Simulation summary

orthorhombic ordered Sn0.5Ge0.5O2 (space group No. 47), +4.5% [100] uniaxial strain, lateral dimensions fixed | rigid-ion Morse (force field) | energy difference ΔE with respect to the unstrained lattice 28.54 meV per atom | uniaxial stress σ (positive in tension) 17.97 GPa